- ordered Si0.5Ge0.5 (P21), m/n superlattice, m = 2, n = 2: HSEsol onset of the high-absorption region (α ≥ 10/μm) 1.818 eV, reflectance R at λ = 589 nm 53.99 %, 589 nm refractive index 6.181, imaginary refractive index (589 nm) 1.472, 193 nm refractive index 1.045, imaginary refractive index (193 nm) 2.820
- tetragonal BaO2 (I4/mmm): BEEF-vdW computed band gap 2.65 eV